V_O + 2 F near the a-HfO₂/a-In₃GaZn₂O₈ interface, 0.1 Å into the a-HfO₂ from interface 1 by HISS (remark: one site in one model; the glass itself may hold the carrier; the same calculation in HSE06 missed its lab check) -> transition level above valence band of amorphous In3GaZn2O8 (+1/0) 0.86 eV
O vacancy with added N near the amorphous Al₂O₃/amorphous In₃GaZn₂O₈ interface, 0.6 Å into the a-In₃GaZn₂O₈ from interface 2 by r²SCAN (remark: one site in one model; the glass itself may hold the carrier; includes a wider rearrangement of the stack; the same calculation in HSE06 missed its lab check) -> transition level above valence band of amorphous In3GaZn2O8 (+3/+1) 0.60 eV, transition level above valence band of amorphous In3GaZn2O8 (+3/0) 0.60 eV